Simulation summary

crystal; space group; case; method; remark; result
SrCdAsI; R-3m; -; rVV10; -; energy of formation -1.1 eV/atom
orthorhombic Mg₂CdY₃Au₂Ag; Amm2; -; HSE06; -; energy of formation -0.6 eV/atom
Sc6RuP2; P31m; neutral H interstitial, 27-atom cell, from the pure elements; BEEF-vdW; doubtful: it includes the strain energy of another functional's geometry; defect formation energy -0.5 eV
rhombohedral SrCuBi; R3m; Ag(Cu) (7-fold site), 1 of 8 replaced; PBEsol; -; density of states within about 0.4 eV of the Fermi level 0.218 states/eV per atom